Calculations on BaO6SnSrTa [#123] (periodic 2/2 multilayer) with MACE-MPA-0 (machine-learned potential) yield a shear modulus (Hill average) of 67.93 GPa, a Young's modulus (Hill average) of 164.8 GPa, an elastic constant C11 of 231.9 GPa, an elastic constant C12 of 51.27 GPa, an elastic constant C13 of 41.12 GPa and an elastic constant C33 of 150.4 GPa. With GFN1-xTB (tight binding), we obtain for Pb3CdTe2Se2 [P21/m] (2 + 2 superlattice) a volume of 27.6 Å³ per atom. Calculations on SiTeTh [#139] with r2SCAN meta-GGA yield a lattice constant a of 4.164 Å, a lattice constant c of 18.64 Å, a density of 7.971 g/cm³, a mean distance to the nearest neighbour of 3.069 Å and a mean distance from Si to its 8 nearest neighbours of 2.999 Å. In experiments on SiTeTh (tetragonal), the density is 8.07 g/cm³ (powder, calculated from X-ray cell). Calculations on AlAsBN [#187] with PBE+D3(BJ) yield a lattice constant a of 3.256 Å, a lattice constant c of 6.514 Å, a density of 3.517 g/cm³, a mean distance to the nearest neighbour of 1.880 Å and a mean distance from As to its 3 nearest neighbours of 1.880 Å.